H/4H-SiC(0001) (one H on every first-layer Si), reaction Si-H* + Mo(PhEt)2 → Si-Mo(PhEt)(PhEt·H)* (Mo(PhEt)2 = bis(ethylbenzene)molybdenum), 0.98 nm² supercell | r²SCAN+rVV10 (remark: crowded by its periodic images; on the hexagonally stacked one of this polytype's two terraces; other bonds change too) | H–C separation at the saddle point for the bond that forms 1.56 angstrom | Mo–Si separation at the saddle point for the bond that forms 2.58 angstrom | Si–H separation at the saddle point for the bond that breaks 2.42 angstrom | lower bound on the imaginary frequency of the transition state 692 cm-1
methylated amorphous SiO2 (a model of SiOCH), with 2.8 Si-CH3 and 1.4 OH per nm², reaction O-H* + Mn(EtCp)2 → O-Mn(EtCp)* + EtCpH (Mn(EtCp)2 = bis(ethylcyclopentadienyl)manganese), 1.45 nm² cell | r²SCAN+rVV10 (remark: one patch of a glass that a learned potential made; the slab may have a lower form) | H–C separation at the saddle point for the bond that forms 1.39 angstrom | Mn–O separation at the saddle point for the bond that forms 2.04 angstrom | O–H separation at the saddle point for the bond that breaks 1.25 angstrom | smallest of the 5 scissile manganese–carbon bond distances at the transition state 2.38 angstrom | longest manganese–carbon distance in the transition state among the 5 such bonds broken in the reaction 3.10 angstrom | lower bound on the imaginary frequency of the transition state 1098 cm-1
bare W(110), reaction C4H4N* + H2O → pyrrole + OH* at a full inhibitor layer of pyrrole (bound by pyrrole → C4H4N* + ½ H2; 4.7 per nm²), 1.48 nm² cell | r²SCAN+rVV10 | H–C separation at the saddle point for the bond that forms 1.45 angstrom | O–H separation at the saddle point for the bond that breaks 1.25 angstrom | smallest of the 8 scissile carbon–tungsten bond distances at the transition state 2.19 angstrom | longest carbon–tungsten distance in the transition state among the 8 such bonds broken in the reaction 2.72 angstrom | N–W separation at the saddle point for the bond that breaks 2.10 angstrom | lower bound on the imaginary frequency of the transition state 1462 cm-1
OH-terminated amorphous HfO2 (6.7 OH nm⁻²), reaction O-H* + Y(MeCp)3 → O-Y(MeCp)2* + MeCpH (Y(MeCp)3 = tris(methylcyclopentadienyl)yttrium), 1.19 nm² supercell | r²SCAN+rVV10 (remark: one patch of a glass that a learned potential made) | H–C separation at the saddle point for the bond that forms 1.35 angstrom | Y–O separation at the saddle point for the bond that forms 2.20 angstrom | O–H separation at the saddle point for the bond that breaks 1.29 angstrom | smallest of the 5 scissile yttrium–carbon bond distances at the transition state 2.70 angstrom | longest yttrium–carbon distance in the transition state among the 5 such bonds broken in the reaction 3.83 angstrom | lower bound on the imaginary frequency of the transition state 971 cm-1